Computed values

According to r2SCAN meta-GGA, the (10-11) surface of Ba6Ga5O in R-3c (ending in Ba over Ba and O) has a workfunction of 2.5 eV.
According to r²SCAN with HSE06 band edges, a Se-on-Zn antisite defect in ordered ZnSe0.25S0.75 in P-43m, no. 215 has a zero-phonon transition energy for hole capture by the q = -1 defect of 2.10 eV, a relaxation energy for hole capture in charge state -1 of 1.23 eV, an average phonon energy for hole capture in charge state -1 of 12 meV, a lower-bound estimate of the Huang–Rhys parameter S for hole trapping in charge state -1 of 101.1, a classical barrier for nonradiative hole capture in charge state -1 of 0.15 eV and a photoluminescence peak energy for radiative recombination of a valence-band hole with the defect in charge state -1 of 0.87 eV.